{"formula": "HfO2(-111) (monoclinic, hydroxylated, 2.3 terminal OH nm⁻² + 2.3 bridging OH nm⁻²)", "case": "I atom (in HfI2; bonded to Hf) of the adsorbed product of the step O-H* + O-HfI3* → (O)2HfI2* + HI (earlier: HfI4 binds at O-H and loses I as HI), adsorbed at an areal density of 0.76/nm²", "xc": "r²SCAN+rVV10", "remark": "the product may have lower forms", "length of the I–Hf bond [Å]": 2.73, "vertical position with respect to the top non-H surface atom prior to adsorption [Å]": 3.0}